Calculated properties

hydroxylated (101) face of α-cristobalite SiO2 with 4.9 OH nm⁻² present as single silanols, band of the symmetric Si-Cl stretch of Cl bonded to Si (one mode per cell) at the reacting site after the step O-SiMe3* + SiCl4 → O-SiCl3* + SiMe3Cl (earlier: SiMe3(NMe2) binds at O-H and loses NMe2 as HNMe2), A_cell = 1.6 nm²; r²SCAN+rVV10 (remark: not checked against measurements; the product may have lower forms; less sure, as it couples to atoms that were held); infrared intensity I_⊥ (per cell, field perpendicular to the surface plane): 33 km/mol
amorphous HfO2 with 6.7 F per nm², surface Hf atom (bonded to 5 O and F, and to F of the adsorbate; 3.3 Å below the adsorbate-free surface's top heavy atom) beside intact adsorbed MoF6, coverage 0.84 per nm²; r²SCAN ΔSCF on r²SCAN+rVV10 geometries (remark: its lab check passed, but had no case like this; one small patch, and a learned potential made the glass; the surface is metastable, as it has a lower form; its calibration, in a metal, may not carry over; a bond of the surface opens; less sure for a transition metal in a compound); binding energy E_b of the hafnium 4f7/2 level with respect to the vacuum level of the surface without adsorbates (calibrated to one measured line): 22.40 eV
Ge, pair made of substitutional nitrogen and substitutional aluminum, at the measured lattice, charge -1, spin 1/2, about Cs symmetry, nucleus: Ge with 4 Ge at 2.45 Å, 6.2 Å from the atom with the most spin, mean of 2 alike; DD-PBE0 on HSE06 geometries (remark: this charge is never the stable one); atomic spin population (Voronoi partitioning): 0.021 electrons
NH2 adsorbed on bare Ru(10-10), coverage 1.09 per nm², intact; vdW-DF2 (remark: the same calculation in r2SCAN+rVV10 missed its lab check); energy of adsorption, negative when adsorption is favorable: -3.07 eV
2-atom palladium cluster supported on β-Si3N4(10-10) bearing 4.5 NH2 and 4.5 NH per square nanometre, lowest-energy geometry found, no chemical reaction with the support; HSE06+D3(BJ)//r²SCAN+rVV10 (remark: the same calculation in r2SCAN+rVV10 missed its lab check); energy released per atom on forming the adsorbed cluster from free gas-phase atoms (positive if exothermic): 1.73 eV
wurtzite AlN (P63mc), C on N's site next to Si on Al's site, charge +1, spin 1/2, about Cs symmetry, nucleus: Al with 3 N at 1.86 to 1.87 Å and 1 C at 2.11 Å, 2.11 Å from the atom with the most spin; DD-PBE0 on HSE06 geometries (remark: the isotropic part lacks core polarization); a_iso(²⁷Al): 17.8 MHz; ²⁷Al anisotropic hyperfine constant b (A∥ = a + 2b): 15.7 MHz
Al(acac)(CH3)2(ads) → Al(acac)(CH3)(ads) + CH3(ads) on Mo(321), acac: acetylacetonate; r²SCAN+rVV10//rev-vdW-DF2 (remark: the same calculation in rev-vdW-DF2 missed its lab check); forward activation barrier from the adsorbed reactant: 0.20 eV; apparent activation barrier, referenced to the gas-phase reactant: -3.92 eV
monoclinic ZrO2 (P2_1/c), pair made of a nitrogen atom occupying an oxygen lattice site and a gallium atom occupying a zirconium lattice site, charge +3, spin 1/2, on the O site with 3 Zr at a mean 2.09 Å, about C1 symmetry, nucleus: Zr with 7 O at 2.07 to 2.31 Å, 3.26 Å from the atom with the most spin; PBEsol on HSE06 geometries (remark: the isotropic part lacks core polarization); Zr-91 spin-dipolar hyperfine constant A_dip (A∥ = A_iso + 2A_dip): -3.81 MHz
CdTe, pair made of a phosphorus atom occupying a tellurium lattice site and an indium atom occupying a cadmium lattice site, charge 0, C3v symmetry, local vibrational mode: the 2nd highest of 2, 2-fold degenerate; RPBE at r²SCAN's lattice; harmonic mode frequency ω (64-site supercell, Brillouin zone sampled at one point): 290 cm⁻¹
SiCl2F adsorbed on Ru/Si-terminated CsCl-type RuSi(110) precovered with 12.3 F per nm², lateral cell area: 0.97 nm²; rev-vdW-DF2 (remark: the surface itself rearranges; the layer rearranges into a lower form than its reference; an adsorbed state may be short-lived; the layer has a lower arrangement that the search missed; may include a further rebuilding of the surface); shortest Si-Ru distance (adsorbate Si, surface Ru): 2.44 Å; nearest-neighbour distance from adsorbate Si to surface Si: 2.83 Å; shortest Cl-Ru distance (adsorbate Cl, surface Ru): 2.52 Å; adsorbate F–Si bond length: 1.61 Å; d_max(Si-Cl) within the adsorbate: 2.18 Å